Computed values

According to PET-MAD-S 1.6 (machine-learned potential), PbGe2Se3 in P-3m1, trigonal has an atomic volume of 24.8 Å3/atom.
According to GGA-PBEsol, GeSi3 in P3m1 (-1.2% biaxial strain in the (0001) plane) has an atomic volume of 20.2 Å3/atom.
At the r²SCAN level, Li2ZrMoO4 (lithium zirconium molybdenum oxide) in P-6m2, hexagonal shows a computed VBM–CBM gap of 0.00 eV.
At the PBE+D4 level, Bi2Sb2Se3Te3 in R3m (-1% biaxial strain in the (0001) plane) shows an atomic volume of 29.8 Å3/atom.
At the GFN1-xTB (tight binding) level, Ga5AlN6 (gallium aluminum nitride) in P3m1, trigonal (-3.6% (10-10) biaxial strain) shows an atomic volume of 12.3 Å3/atom.
According to PBE0, Ga5InN6 (gallium indium nitride) in P4/mmm, tetragonal has a computed VBM–CBM gap of 1.55 eV.
According to PET-OMat-S (machine-learned potential), TaNb4C5 (tantalum niobium carbide) in C2/m, monoclinic has a compression modulus of 290 GPa.
According to PET-OMat-S (machine-learned potential), In3NPAs in P3m1, trigonal ([0001] axis strained uniaxially by -1.5%) has an atomic volume of 23.6 Å3/atom.
At the GGA-PBEsol level, zincblende SnSi (-1.5% (111) biaxial strain) shows an atomic volume of 26.3 Å3/atom.
According to GGA-PBE, AuCu2Sn in Amm2 (+0.5% biaxial strain in the (001) plane) has an atomic volume of 16.6 Å3/atom.
At the GGA-PBE level, TiWCo6 in P4/mmm shows an atomic volume of 11.5 Å3/atom.
At the DFT-LDA level, SnZnS2 (tin zinc sulfide) in P4mm, tetragonal shows a Fermi velocity averaged over the Fermi surface of 4.329 10⁵ m/s.